- aluminum monotelluride (AlTe) (space group Fm-3m, #225), uniaxial strain ∥ [001]: +1.5%, transverse dimensions constant: LDA density of states within about 0.2 eV of the Fermi level 0.435 states/eV per atom, mean Fermi velocity 9.913 10⁵ m/s, energy relative to the unstrained cell 1.793 meV/atom, uniaxial stress, positive in tension 1.669 GPa